First-principles data

Calculations on Cs3Tl2GaO6 (space group C2/m) with HLE16 yield a conduction-band effective mass of 0.43 m_e.
With MS0, we obtain for Ge2H6O2S (space group Cmcm) a conduction-band effective mass of 0.80 m_e.